Computed values

compound; system; functional; remark; quadrupole coupling C_Q of ¹⁷O [MHz]
amorphous-phase InGaZnO4; "O atom (bonded to 2 In and 1 Ga; to 3 In and 1 Ga without the defect; 1.97 Å from the defect) at interstitial H (charge -1; as a hydroxyl; nearest metals Zn at 2.4 Å, Ga at 2.4 Å, Zn at 2.5 Å, In at 2.7 Å and In at 2.8 Å)"; LAK on r²SCAN geometries; "such values missed their lab check; a learned potential made the glass; metals trap two of the electrons, and in HSE06 such forms are almost never as stable as charge +1; the sign means little, as η is near 1"; -3.42